Simulation summary

## HfTiVN3 (P3m1)
PBE results
remark: doubtful
enthalpy of formation: -1.41 eV per atom

## TiMoTe2Se2, two-dimensional crystal
MACE-MPA-0 (machine-learned potential) results
enthalpy of formation: -0.65 eV per atom

## ZrN (P6_3/mmc)
PBE results
remark: doubtful: it includes the strain energy of another functional's geometry
enthalpy of formation: -1.71 eV per atom
observed: ZrN (Fm-3m): formation enthalpy = -365.3 kJ/mol (298.15 K)

## InGa3PBi3 (R3m)
PBEsol results
average DOS within approximately ±0.4 eV of the Fermi level: 0.164 states/eV per atom

## Na2MgSe2 (Ibam), As atom occupying a Se lattice site, substituted fraction x = 1/12
r2SCAN results
computed largest energy gap near the Fermi level: 1.604 eV
computed HOMO-LUMO energy gap ΔEHL: 0.627 eV

## NiAuSn6Bi2 (C2), In substituting for Sn (site 1 of 3), 5.56% In
PBEsol results
average DOS within approximately ±0.4 eV of the Fermi level: 0.443 states/eV per atom

## TiAu2, (001) film, about 13 Å thick, with Hg for the outermost Au
WC results
vacuum work function: 4.56 eV

## Li4NH (I4_1/a), (110) surface, d_slab = 8.5 Å
LAK results
computed band gap: 2.03 eV

## Sc3AlIn2N6 (C2/m)
LDA results
enthalpy of formation: -1.35 eV per atom

## ordered TiNiGe0.5Si0.5 (P2_1/m)
r2SCAN results
volume: 13.4 A^3/atom

## MgCd2Zn3O6 (C2), neutral Zn vacancy (site 1 of 2), 36-atom cell
PBE results
M_tot per cell: 1.946 μB
maximum local spin moment: 0.238 μB

## TaHf5CN5 (P3m1)
PBEsol results
remark: doubtful
average DOS within approximately ±0.4 eV of the Fermi level: 0.308 states/eV per atom

## PbSiGe2 (R3m), (11-20) surface, d_slab = 8.3 Å
LDA results
vacuum work function: 4.63 eV

## LaNi2Ge2 (I4/mmm), (100) surface, 8.3 Å film
PBEsol results
surface formation energy: 1.41 J m-2

## NbW2MoSe8 (Pmm2), neutral W monovacancy (site 2 of 2), 24-atom cell, chemical potentials of the pure elements
PBE results
remark: doubtful: it includes the strain energy of another functional's geometry
defect formation enthalpy ΔHf: 4.47 eV

## ordered Y2Se0.5S0.5Te2 (Imm2)
PBE results
effective mass of electrons: 0.87 m_0

## NiAuSn8 (C222), (010) surface, d_slab = 5.7 Å
LDA results
mean NN distance: 2.649 angstrom
height difference between the highest and lowest nuclei in the film: 2.680 angstrom
separation of the closest pair of atoms: 2.628 angstrom

## 1T-FeCl2 (P-3m1), sheet, 2 layers
LDA results
net spin moment: 1.33 μB per atom

## ordered Hf0.5Zr0.5TaSi2 (Pmm2)
r2SCAN results
average DOS within approximately ±0.4 eV of the Fermi level: 0.436 states/eV per atom

## rhombohedral CsGeBr3 (R3m), In atom occupying a Ge lattice site, substituted fraction x = 1/7
PBE+D3(BJ) results
remark: doubtful: it includes the strain energy of another functional's geometry
ΔE_sub: -0.06 eV

## HfTiSi2 (Pmc21)
PBE results
average DOS within approximately ±0.4 eV of the Fermi level: 0.352 states/eV per atom

## YSc5N6 (C2/m), neutral N monovacancy (next to 6 Sc), 36-atom cell, chemical potentials of the pure elements
PET-OMAD-S (machine-learned potential) results
defect formation enthalpy ΔHf: 3.77 eV

## zinc-blende SnC (F-43m), (110) surface, 8.9 Å film, hydrogen-capped
PBEsol results
z_max − z_min of the non-H nuclei in the slab: 7.097 angstrom
minimum interatomic distance excluding H atoms: 2.155 angstrom

## trigonal Te (P3_121)
LAK results
remark: doubtful: the result may owe much to the strain of another method's geometry
computed band gap: 0.15 eV
observed: band gap = 0.33 eV (hexagonal)